DFT results

Calculations on the initial uptake of MoCl5 after the inhibitor trimethylamine (100 Pa; a layer with a one-molecule gap in each cell wherever it stays) on bare Mo(110) surface versus an amorphous Si3N4 surface with 4.3 NH2 per nm² and 4.3 NH per nm² (precursor pressure of 10 Pa) with transition-state theory on rev-vdW-DF2//r²SCAN+rVV10 (no better than guessing on published processes) (remark: this method missed its lab check on sticking probabilities; first steps on ideal surfaces, not a film's selectivity; one patch of a glass that a learned potential made; the slab has a lower form; this approach missed its lab check on selectivity; uptake on Mo(110) may be too high; uptake on Si3N4 may be too high) yield a base-10 logarithm of the uptake rate on Mo(110) relative to Si3N4 at 250 °C of 0.0 and a base-10 logarithm of the uptake rate on Mo(110) relative to Si3N4 at 400 °C of 0.5.